DFT results

Q: What does HSE06 on r²SCAN+rVV10 geometries give for layered hexagonal (held flat) AlN with Ca on 16.7% of the cation sites and Ti on 16.7% of the cation sites (clamped to the wurtzite phase's (0001) plane at +3% biaxial strain, one quasi-random Al32Ca8Ti8N48 cell) (remark: not checked against measurements)?
A: The valence band maximum relative to that of the wurtzite film, aligned at the anions is 0.44 eV and the conduction band minimum relative to that of the wurtzite film, aligned at the anions is -0.57 eV.